Computed values

With r2SCAN, we obtain for Cs8H3S [R-3m] a largest atom-resolved magnetic moment of 0.02 Bohr magnetons, a net magnetization of 0.01 T and a magnitude of the spin polarization at the Fermi level of 4 %.
With r2SCAN, we obtain for BiGaHfSnO8 [Imm2] an E_f of -2.06 eV/atom.